| Formula | Symmetry | Functional | Result |
|---|---|---|---|
| NaPb2LaSnSe5 | Cm, monoclinic | SCAN | calculated band gap 1.2 eV |
| Dy4MgRu | F-43m, cubic | r2SCAN meta-GGA | bulk modulus 57 GPa |
| Ag2ZnIn2S5 | Cm, monoclinic | strained cells' levels (r²SCAN, without spin-orbit coupling) | holes' deformation potential 2.4 eV |
| Mg6Hf2N6ClF | Fm-3m, cubic | r²SCAN, of the electrons alone, at long wavelengths | birefringence 0.000; refractive index 2.456 |
| Cs2RbGaOS2 | P2_1/c, monoclinic | r2SCAN meta-GGA | volume 31 Å³/atom |
| Cs4TlPb2BiO6 | P21 | Boltzmann equation in r²SCAN | share of the lattice thermal conductivity that is tunnelling between modes at 300 K by the Boltzmann equation in r2SCAN 25.61 %; ratio of the best direction's lattice thermal conductivity to the worst's at 300 K by the Boltzmann equation in r2SCAN 1.07; lattice thermal conductivity in its worst direction at 300 K by the Boltzmann equation in r2SCAN 0.72 W/(m K); mean width of the phonons, as a share of their frequency, at 300 K by the Boltzmann equation in r2SCAN 6.54 %; mean lattice thermal conductivity in r2SCAN at 300 K 0.74 W/(m K) |
| cobalt monoboride | Pnma, orthorhombic | PBEsol, quasi-harmonic to first order | mean linear thermal expansion at 300 K by PBEsol 7.2 10⁻⁶/K; mean linear thermal expansion from 300 to 1000 K by PBEsol 9.1 10⁻⁶/K; mean Grüneisen parameter at 300 K by PBEsol 1.74; thermal pressure coefficient at 300 K by PBEsol 6.90 MPa/K |
| ScZrNb2N4 | R-3m, rhombohedral | DFT (PBEsol) | formation energy -1.6 eV/atom |